DFT results

HfO2 [Pca21], Y on Hf's site next to a vacancy of O / r2SCAN / binding energy of the complex (isolated defects minus complex) for (Y_Hf-v_O)^{2+} formed from Y_Hf^{0} + v_O^{2+} 0.42 eV / binding energy of the complex (isolated defects minus complex) for (Y_Hf-v_O)^{1+} formed from Y_Hf^{1-} + v_O^{2+} 0.71 eV / binding energy of the complex (isolated defects minus complex) for (Y_Hf-v_O)^{0} formed from Y_Hf^{1-} + v_O^{1+} 0.60 eV / binding energy of the complex (isolated defects minus complex) for (Y_Hf-v_O)^{1-} formed from Y_Hf^{1-} + v_O^{0} 0.06 eV / binding energy of the complex (isolated defects minus complex) for (Y_Hf-v_O)^{3-} formed from Y_Hf^{1-} + v_O^{2-} -0.06 eV